Cl substituting for O (ClO) in Bi<sub>3</sub>Se<sub>3</sub>O (space group P6<sub>3</sub>/m) (1/4 substitution) was studied in r2SCAN+D3(BJ) (remark: doubtful), where its density of states N(E) averaged over approximately E<sub>F</sub> ± 0.4 eV equals 0.278 states/eV per atom.
Within BEEF-vdW, Ta<sub>2</sub>PdSe<sub>6</sub> (space group C2/m) is found to have a density of states N(E) averaged over approximately E<sub>F</sub> ± 0.4 eV of 0.182 states/eV per atom.
Mg substituting for Al (MgAl) in D0c Pt<sub>3</sub>Al (with 25% magnesium) was studied in DFT-LDA, where its density of states N(E) averaged over approximately E<sub>F</sub> ± 0.4 eV equals 0.638 states/eV per atom.
The neutral Ti self-interstitial (Ti<sub>i</sub>) in Nb<sub>3</sub>TiC<sub>2</sub>Ge<sub>2</sub> (space group P3m1) (32-site supercell) was studied in DFT-LDA, where its density of states N(E) averaged over approximately E<sub>F</sub> ± 0.4 eV equals 0.454 states/eV per atom.
Within DFT-LDA, V<sub>2</sub>MoB<sub>4</sub> (space group Immm) is found to have a density of states N(E) averaged over approximately E<sub>F</sub> ± 0.4 eV of 0.414 states/eV per atom.
Ni substituting for Co (NiCo) in Ca<sub>2</sub>CoC<sub>2</sub>N<sub>2</sub> (space group C2/c) (1/4 substitution) was studied in DFT-LDA, where its density of states N(E) averaged over approximately E<sub>F</sub> ± 0.4 eV equals 0.278 states/eV per atom.
Within DFT (PBEsol), Ga substituting for Al (GaAl) (4-fold site) in Ba<sub>5</sub>InAl<sub>5</sub> (space group P-6m2) (1/15 substitution) is found to have a density of states N(E) averaged over approximately E<sub>F</sub> ± 0.4 eV of 0.660 states/eV per atom.
Ru substituting for Ta (RuTa) in tantalum disulphide (space group R-3m) (with 12.5% ruthenium) was studied in vdW-DF-cx, where its density of states N(E) averaged over approximately E<sub>F</sub> ± 0.4 eV equals 0.362 states/eV per atom.
Mg<sub>15</sub>AgSi<sub>8</sub> (space group Cm) was studied in HSE06 hybrid DFT, where its density of states N(E) averaged over approximately E<sub>F</sub> ± 0.4 eV equals 0.191 states/eV per atom.
Within MS0, Fe substituting for Al (FeAl) in γ′-trinickel aluminide (with 12.5% iron) is found to have a density of states N(E) averaged over approximately E<sub>F</sub> ± 0.4 eV of 0.435 states/eV per atom, a spin polarization ratio near the Fermi energy of -44.36 %, a net spin magnetisation per cell of 12.82 Bohr magnetons and a max. atomic spin moment m<sub>s</sub> of 3.211 Bohr magnetons.
Au substituting for Ag (AuAg) in Ti<sub>4</sub>AgC<sub>3</sub> (space group P6<sub>3</sub>/mmc) (with 25% gold) was studied in HSE06 hybrid DFT, where its density of states N(E) averaged over approximately E<sub>F</sub> ± 0.4 eV equals 0.309 states/eV per atom.
Within mBEEF, ScPd<sub>7</sub>P<sub>2</sub> (space group I4/mmm) is found to have a density of states N(E) averaged over approximately E<sub>F</sub> ± 0.4 eV of 0.353 states/eV per atom.
Within DFT (PBEsol), SnSiGe<sub>4</sub>C<sub>2</sub> (space group Pm) (remark: doubtful) is found to have a density of states N(E) averaged over approximately E<sub>F</sub> ± 0.4 eV of 0.285 states/eV per atom.
Within DFT (PBEsol), Ta<sub>2</sub>NiAl<sub>3</sub> (space group P6<sub>3</sub>/mmc) is found to have a density of states N(E) averaged over approximately E<sub>F</sub> ± 0.4 eV of 0.448 states/eV per atom, a G<sub>H</sub> of 124.8 GPa, a VRH Young's modulus of 304.2 GPa, a C<sub>11</sub> of 340.0 GPa, a C<sub>12</sub> of 81.43 GPa and a C<sub>13</sub> of 104.2 GPa.
Hg substituting for Al (HgAl) in MoSi2-type Au<sub>2</sub>Al (1/9 substitution) was studied in HSE06 hybrid DFT, where its density of states N(E) averaged over approximately E<sub>F</sub> ± 0.4 eV equals 0.212 states/eV per atom.
Cd substituting for Al (CdAl) (3-fold site) in Ba<sub>2</sub>Sr<sub>3</sub>Al<sub>5</sub>Sn (space group P-6m2) (1/20 substitution) was studied in HSE06 hybrid DFT (remark: doubtful), where its density of states N(E) averaged over approximately E<sub>F</sub> ± 0.4 eV equals 0.285 states/eV per atom.
The neutral Ge self-interstitial (Ge<sub>i</sub>) in Sc<sub>4</sub>InGeC<sub>2</sub> (space group P-6m2) (32-site supercell) was studied in DFT (PBEsol), where its density of states N(E) averaged over approximately E<sub>F</sub> ± 0.4 eV equals 0.352 states/eV per atom.
Within DFT (PBEsol), neutral Sc on the vanadium site (Sc<sub>V</sub>) in ScV<sub>4</sub>Al<sub>8</sub> (space group I4/mmm) (26-site supercell) is found to have a density of states N(E) averaged over approximately E<sub>F</sub> ± 0.4 eV of 0.739 states/eV per atom, a spin polarization ratio near the Fermi energy of -2.59 %, a net spin magnetisation per cell of 1.474 Bohr magnetons and a max. atomic spin moment m<sub>s</sub> of 0.603 Bohr magnetons.
A neutral Pt vacancy defect (VPt) in Zr<sub>2</sub>PtNiGe<sub>4</sub> (space group Pm) (32-site supercell) was studied in DFT (PBEsol) (remark: doubtful: the cell, or its vacuum, may be too small for this result), where its density of states N(E) averaged over approximately E<sub>F</sub> ± 0.4 eV equals 0.569 states/eV per atom.
Within DFT (PBEsol), O substituting for N (site 5 of 7) in In2Ga6N7Sb (space group Pm) (1 in 14) is found to have a density of states N(E) averaged over approximately E<sub>F</sub> ± 0.4 eV of 0.099 states/eV per atom.
Mg<sub>3</sub>Ni<sub>8</sub>Sn (space group Cm) was studied in HSE06 hybrid DFT, where its density of states N(E) averaged over approximately E<sub>F</sub> ± 0.4 eV equals 0.588 states/eV per atom.
Within BEEF-vdW, Li substituting for W (LiW) in tungsten diphosphide (space group Cmc2<sub>1</sub>) (with 8.33% lithium) is found to have a density of states N(E) averaged over approximately E<sub>F</sub> ± 0.4 eV of 0.230 states/eV per atom.
BiSbTe<sub>3</sub> (space group C2/m) was studied in HSE06 hybrid DFT, where its density of states N(E) averaged over approximately E<sub>F</sub> ± 0.4 eV equals 0.154 states/eV per atom.
Zn substituting for Si in Hf2IrSi2 (space group C2/m) (1 in 12) was studied in r2SCAN+SOC, where its density of states N(E) averaged over approximately E<sub>F</sub> ± 0.4 eV equals 0.316 states/eV per atom.